First-principles data

SCAN predicts that a nanosheet of BiSbSe$_{2}$Te (R3m) (1 monolayer) has an ionization potential of 5.77 eV.